First-principles data

ZnCdMnNbO₆ in P1 / r²SCAN (remark: doubtful) / electron band mass: 1.05 m_0
Ga₂Al₅N₇ in C2/m / r²SCAN / electron band mass: 0.42 m_0
MoTe₂ in P6̄m2, nanosheet, 4-layer / revTPSS (remark: doubtful) / electron band mass: 0.53 m_0
La2H4BrCl in P2/m / r2SCAN+D3(BJ) (remark: doubtful: two programs disagree under rev-vdW-DF2) / electron band mass: 2.34 m_0
MgVO₃ in Cmcm / r2SCAN+rVV10 / electron band mass: 2.29 m_0
Ba₂CaF₆ in Immm / r²SCAN / electron band mass: 0.53 m_0
Cd₂ZnSeTe₂ in I4̄m2 / optB88-vdW / electron band mass: 0.05 m_0
ScOI in C2/m, nanosheet, thickness 1 layer / rVV10 / electron band mass: 1.20 m_0
Ga4Se3S in C2/m, sheet, 3 layers / PBEsol+D3(BJ) / electron band mass: 0.17 m_0
BaSrHfS₄ in Cmmm / r²SCAN (remark: doubtful) / electron band mass: 0.27 m_0
HfTiSnS6 in R3, sheet, 2 layers / rVV10 / electron band mass: 0.58 m_0
La2GeI2 in P-3m1 / r2SCAN+D3(BJ) / electron band mass: 0.38 m_0
Na₃Ba₃AsSb₂ in P6̄2m / GGA-PBEsol / electron band mass: 0.21 m_0
Ti₄Co₃IrAs₄ in P4̄3m / GGA-PBEsol / electron band mass: 2.11 m_0
Zn3SSeTe in Imm2 / r2SCAN+D3(BJ) / electron band mass: 0.15 m_0
LuSc5IrO12 in P1 / GGA-PBEsol (remark: doubtful: the gap is so narrow that the bands may be inverted) / electron band mass: 1.68 m_0